{"formula": "one H2S molecule on free-standing monolayer h-BN with a four-atom hole (one N and its three neighbours) whose 6 rim atoms are replaced by O", "case": "at the transition state for passing through", "xc": "r2SCAN+rVV10", "longest S-H bond length in the molecule [Å]": 1.318, "pore expansion ⟨Δr∥⟩ (mean in-plane displacement of the nearest atoms, positive away from the guest) [Å]": 0.10, "max. atomic displacement (sheet) [Å]": 0.94, "ΔE_def of the membrane [eV]": 0.93, "total spin magnetic moment [μ_B]": 0.00}